Computed values

According to r²SCAN, the (011) facet of silver zinc indium sulfide (AgZn3InS5) (P1) has a specific surface energy of 0.43 J m⁻². According to r²SCAN, Co2CrAl (Fm-3m) has a cell volume per atom of 11.4 A^3/atom. At the r²SCAN level, the (10-13) facet of scandium zirconium nitride (Sc2Zr3N4) (P-3m1) shows a WF of 2.74 eV. At the Boltzmann equation in r²SCAN level, Y2SiP (Cmcm) shows a relative coherence contribution to the lattice thermal conductivity at 300 K (BTE, r2SCAN) of 0.82 % and a mean fractional phonon linewidth at T = 300 K from r²SCAN Boltzmann transport calculations of 0.83 %. At the r²SCAN+rVV10 level, Y5Si2Bi2 (Cmce) shows a bulk modulus B0 of 63 GPa. At the GGA-PBEsol level, the (111) facet of lanthanum nickel silicide (LaNiSi2) (Cmcm) (ISPIN = 1) shows a specific surface energy of 1.49 J m⁻². At the Slack's formula on r²SCAN's elastic constants level, scheelite-type NaTcO4 shows a Slack-model lattice thermal conductivity κL at 300 K of 1.27 W/(m·K). At the GGA-PBEsol level, indium tin telluride (InSn2Te3) (P-3m1) shows a heat of formation of -0.27 eV atom⁻¹. At the HSE level, low-temperature GeS2 (Fdd2) shows a theoretical VBM–CBM gap of 3.53 eV. In experiments on GeS2 (amorphous), the optical gap is 3.07 eV (298 K, Tauc gap). According to r²SCAN, zirconium aluminum carbide (Zr4AlC3) (P63/mmc) has a root mean square Fermi velocity of 5.47 10⁵ m/s, a plasma frequency ωp along a of 3.60 eV, a b-axis plasma frequency of 3.60 eV and a plasma energy along the c direction of 1.66 eV. At the r²SCAN+rVV10 level, a (001)-oriented CuIn3P2Se2 surface (P-4m2) (remark: may be polar) shows a specific surface energy of 1.06 J m⁻². At the r²SCAN level, the (111) facet of lithium boride (LiB6) (Pm-3m) shows a specific surface energy of 1.62 J m⁻². According to HSE, CuCNTe (R3m) has a cell volume per atom of 24.2 A^3/atom. At the r²SCAN level, In (I4/mmm) shows a relative width of the superconducting gap distribution on the Fermi surface in r2SCAN, with any spin-orbit coupling correction of 36 %, a defect-free London length λL calculated with r2SCAN, including the spin-orbit correction if any of 27 nm, a ξ0 (clean limit, r2SCAN + any SOC correction) of 230 nm, a λep⟨(ħω)²⟩ in r²SCAN, including any correction for spin–orbit coupling of 52 meV² and a logarithmic average phonon frequency ω_log of 5.0 meV. According to r²SCAN, pyrochlore La2Hf2O7 (Fd-3m) has a density ρ of 7.93 g cm⁻³, a signed distance to the hull of all other phases (positive above) of -70 meV/atom and a cohesive energy of 7.53 eV atom⁻¹. When it is measured, the density is 7.84 g/cm³ (pyrochlore). At the r²SCAN+rVV10 level, CsZnBi intermetallic (P4/nmm) shows a rigidity modulus of 9 GPa and a Young's modulus E of 23 GPa. At the HSE level, MgSiAsP (I212121) shows a theoretical minimum direct band gap of 1.89 eV. At the B3LYP level, barium hafnium oxide (Ba2HfO4) (I4/mmm) shows a cell volume per atom of 17.2 A^3/atom. According to strained cells' levels (r²SCAN, without spin-orbit coupling), calcium gallium nitride (CaGa2N2) (R-3m) has a hole deformation potential of 3.4 eV. At the r²SCAN level, Zr2As3Se (P4mm) shows an electron-phonon resistivity at 300 K of 21.0 μΩ-cm. At the r²SCAN level, YCo3Ga2 (P6/mmm) shows a maximum local magnetic moment of 1.87 Bohr magnetons, a magnetisation μ0M of 0.00 T, an absolute spin polarisation at the Fermi level of 0.00 % and an energy advantage of parallel spin alignment over the best alternative arrangement of -12 meV per magnetic atom. At the r²SCAN level, zirconium cobalt germanide (Zr4Co7Ge6) (Im-3m) shows a cell volume per atom of 14.2 A^3/atom. According to r²SCAN, scandium titanium nitride (Sc3TiN4) (Cmmm) (spin-orbit: if heavy) has a r2SCAN logarithmically averaged phonon energy ħω_log, with the spin-orbit coupling correction if any of 42.4 meV and a λep⟨(ħω)²⟩ in r²SCAN, including any correction for spin–orbit coupling of 760 meV². At the GGA-PBEsol level, Ca3Rh2Bi3 intermetallic (Cmcm) shows a rigidity modulus of 28 GPa and a Young's modulus E of 72 GPa. According to Boltzmann equation in r²SCAN+U, CoCr2O4 spinel (remark: without scattering by spins) has a κL,max/κL,min at 300 K from the r²SCAN+U phonon BTE of 1.00, a r2SCAN+U BTE phonon thermal conductivity κph in the direction of poorest heat conduction at 300 K of 54.15 W/(m·K), an orientation-averaged phonon thermal conductivity at T = 300 K from r²SCAN+U Boltzmann transport calculations of 54.15 W/(m·K) and an orientationally averaged lattice contribution to the thermal conductivity for a crystallite size of 50 nm at 300 K (DFT+U, r2SCAN functional) of 15.4 W/(m·K). At the r²SCAN level, niobium iron silicide (Nb4FeSi) (P4/mcc) shows a maximum local magnetic moment of 1.86 Bohr magnetons, a magnetisation μ0M of 0.00 T, an absolute spin polarisation at the Fermi level of 0.00 % and an energy advantage of parallel spin alignment over the best alternative arrangement of -20 meV per magnetic atom. According to DD-RSH-CAM with spin-orbit coupling, molybdenum nitride (MoN2) (P-6m2) has a theoretical minimum direct energy gap less the fundamental gap with the dielectric-dependent range-separated hybrid DD-RSH-CAM of 0.45 eV. At the HSE level, Ag2MnSiSe4 (Pmn21) shows a theoretical VBM–CBM gap of 1.98 eV. According to G0W0 from r²SCAN, with spin-orbit coupling where it matters, averaged at 300 K, over all directions, YBO3 (R-3c) has a direction-averaged hole mass from G0W0 of 2.26 mₑ. According to r²SCAN, cubic La2O3 has a rigidity modulus of 43 GPa and a Young's modulus E of 114 GPa. At the r²SCAN level, vanadium tungsten manganese boride (VWMnB4) (Imm2) shows a net spin moment of 0.00 μ_B/atom. According to Boltzmann equation in r²SCAN+rVV10, ZnGaAsS (R3m) (temperature: 700) has an average κL at 700 K (BTE, r2SCAN) of 8.16 W/(m·K), a r2SCAN BTE phonon thermal conductivity κph in the direction of poorest heat conduction at 700 K of 7.90 W/(m·K), a ratio of largest to smallest principal lattice thermal conductivity at 700 K from the phonon Boltzmann equation at the r²SCAN level of 1.05, a mean fractional phonon linewidth at T = 700 K from r²SCAN Boltzmann transport calculations of 3.90 % and a relative coherence contribution to the lattice thermal conductivity at 700 K (BTE, r2SCAN) of 2.00 %.